First-principles data

[GGA-PBEsol] α-cristobalite SiO₂(101) surface with 4.9 single silanol groups per nm², band of the bend of CH bonded to two C and Hf (mixed with the rock of CH3 bonded to N; the 3rd highest in wavenumber of 6 such; 2 modes per cell) at the reacting site after the step O-H* + HfCp(NMe2)3 → O-Hf(C5H5)(NMe2)2* + HNMe2, 1.6 nm² cell (remark: not checked against measurements; the product may have lower forms): surface-normal component of the infrared intensity per cell = 7.0 km/mol
[GGA-PBEsol] Si(100)-(2×1), with one H on each dimer atom, band of the symmetric Si-Cl stretch of Cl bonded to Si (mixed with the motion of the slab's own bonds; Si-Si stretch of Si bonded to three Cl and Si; one mode per cell) at the reacting site after the step Si-H* + SiCl4 → Si-SiCl3* + HCl, 1.2 nm² cell (remark: not checked against measurements; the product may have lower forms; less sure, as it couples to atoms that were held): surface-normal component of the infrared intensity per cell = 7.5 km/mol